DFT results

DFT-r2SCAN gives monoclinic ZnBeB2O5 (space group P2_1/c, No. 14) a theoretical density of 3.28 g cm⁻³, an E_hull (compound itself excluded from the hull) of 38 meV per atom and an atomisation energy per atom of 6.00 eV per atom.

DFT-r2SCAN gives rhombohedral Li9Y (space group R-3m, No. 166) a theoretical density of 1.08 g cm⁻³, an E_hull (compound itself excluded from the hull) of 59 meV per atom, an atomisation energy per atom of 1.77 eV per atom and a total density of states (TDOS) at E_F of 0.54 per eV per atom.

DFT-r2SCAN predicts that tetragonal ThCuPO (space group P4/nmm, No. 129) has a theoretical density of 9.04 g cm⁻³, an E_hull (compound itself excluded from the hull) of -47 meV per atom, an atomisation energy per atom of 6.20 eV per atom and a total density of states (TDOS) at E_F of 0.03 per eV per atom.

r2SCAN+rVV10 gives Sb(SO4)F (space group P-1) a theoretical density of 3.99 g cm⁻³ and an atomisation energy per atom of 4.23 eV per atom.

DFT-r2SCAN gives monoclinic Sn2(BF4)F3 (space group C2/c, No. 15) a theoretical density of 3.97 g cm⁻³, an E_hull (compound itself excluded from the hull) of -10 meV per atom and an atomisation energy per atom of 4.59 eV per atom.

DFT-r2SCAN gives tetragonal ScZrP2 (space group P4/mmm, No. 123) a theoretical density of 4.43 g cm⁻³, an atomisation energy per atom of 5.75 eV per atom and a total density of states (TDOS) at E_F of 0.333 per eV per atom.

DFT-r2SCAN gives K2PdSe2 (space group Cmc21) a theoretical density of 4.07 g cm⁻³, an E_hull (compound itself excluded from the hull) of 18 meV per atom and an atomisation energy per atom of 3.21 eV per atom.

r2SCAN+rVV10 gives tetragonal NaBaHI (space group P4/nmm, No. 129) a theoretical density of 3.56 g cm⁻³, an E_hull (compound itself excluded from the hull) of 124 meV per atom, an atomisation energy per atom of 2.77 eV per atom and a total density of states (TDOS) at E_F of 0.15 per eV per atom.